When 1T-S₂Ta is calculated with LDA (remark: doubtful: it includes the strain energy of another functional's geometry), the E_form is -1.2 eV per atom. Experiment gives S2Ta (phase not stated) a formation enthalpy of -354 kJ/mol (298.15 K).
When Ge₂Si₉Sn (space group P31m, No. 157) is calculated with PBEsol, the E_form is 0.1 eV per atom.
We ran PET-OMat-S (machine-learned potential) on YGaAl2N4 (space group C2/m) and found that its E_form is -1.0 eV per atom.
We ran r2SCAN+D3(BJ) on an ultrathin sheet of NbS₆W₂ (space group Cm, No. 8) (1 layer) and found that its E_form is -1.0 eV per atom.